{"formula": "Al3Y9N2", "sg": "P-3m1, trigonal", "case": "neutral Al_N, 28-atom cell, from the pure elements", "xc": "DFT-LDA", "remark": "doubtful: it includes the strain energy of another functional's geometry", "formation energy [eV]": 6.97}
{"formula": "Ga2FeMn", "sg": "P4/mmm, tetragonal", "case": "neutral Ga_Mn, 32-atom cell, from the pure elements", "xc": "PET-OMat-S (machine-learned potential)", "formation energy [eV]": 1.04}
{"formula": "Nb2Y2C3", "sg": "P-1, triclinic", "case": "neutral V_C (next to 3 Nb and 3 Y), 35-atom cell, from the pure elements", "xc": "HSE06 hybrid DFT", "remark": "doubtful: it includes the strain energy of another functional's geometry", "formation energy [eV]": 2.13}
{"formula": "LaBa5O6", "sg": "C2/m, monoclinic", "case": "neutral He_i, 36-atom cell, from the pure elements", "xc": "r2SCAN meta-GGA", "formation energy [eV]": 0.98}
{"formula": "NbHf3Sc2N6", "sg": "C2/m, monoclinic", "case": "neutral Sc_Hf (site 2 of 2), 36-atom cell, from the pure elements", "xc": "PET-OMAD-S (machine-learned potential)", "formation energy [eV]": -0.48}
{"formula": "ordered Hf0.5Ti0.5S2", "sg": "P2_1/m, monoclinic", "case": "neutral V_S (next to 2 Hf and 1 Ti), 36-atom cell, from the pure elements", "xc": "r2SCAN+rVV10", "remark": "doubtful: it includes the strain energy of another functional's geometry", "formation energy [eV]": 3.02}
{"formula": "ZnLa2Si", "sg": "P2_1/m, monoclinic", "case": "neutral C_i, 32-atom cell, from the pure elements", "xc": "r2SCAN meta-GGA", "formation energy [eV]": 0.42}
{"formula": "Zr4AuSnC2", "sg": "P-6m2", "case": "neutral C vacancy, 32-atom cell, from the pure elements", "xc": "r2SCAN meta-GGA", "formation energy [eV]": 2.89}
{"formula": "InAlAsSb", "sg": "Cm", "case": "neutral Sb vacancy (site 4 of 4), 32-atom cell, from the pure elements", "xc": "r2SCAN meta-GGA", "formation energy [eV]": 2.50}
{"formula": "Cd6MgSe6Te", "sg": "R3m, rhombohedral", "case": "neutral Te_i, 42-atom cell, from the pure elements", "xc": "SCAN+rVV10", "remark": "doubtful: it includes the strain energy of another functional's geometry", "formation energy [eV]": 1.78}
{"formula": "Hf2TiSe2Te4", "case": "neutral Hf vacancy in a sheet, 27-atom cell, from the pure elements", "xc": "HSE06 hybrid DFT", "remark": "doubtful: it includes the strain energy of another functional's geometry", "formation energy [eV]": 5.50}
{"formula": "Hf3Ta2S3Se7", "sg": "P3m1", "case": "neutral S vacancy (site 1 of 3), 45-atom cell, from the pure elements", "xc": "r2SCAN+D3(BJ)", "formation energy [eV]": 3.18}
{"formula": "MoW3Ge2Si6", "sg": "Pm, monoclinic", "case": "neutral V_Si (next to 2 Ge, 3 Si and 5 W), 24-atom cell, from the pure elements", "xc": "DFT (PBEsol)", "formation energy [eV]": 2.70}
{"formula": "Zn7SSe6", "sg": "Imm2, orthorhombic", "case": "neutral Zn_i, 28-atom cell, from the pure elements", "xc": "SOGGA", "formation energy [eV]": 2.77}
{"formula": "Bi", "sg": "P6_3/mmc, hexagonal", "case": "neutral V_Bi, 32-atom cell, from the pure elements", "xc": "SG4", "remark": "doubtful: it includes the strain energy of another functional's geometry", "formation energy [eV]": 1.62, "measured": "Bi (rhombohedral, R-3m): vacancy formation energy 0.35 eV"}
{"formula": "V2CS2", "sg": "P-3m1", "case": "neutral C vacancy, 35-atom cell, from the pure elements", "xc": "MACE-MPA-0 (machine-learned potential)", "remark": "doubtful: it includes the strain energy of another functional's geometry", "formation energy [eV]": 1.17}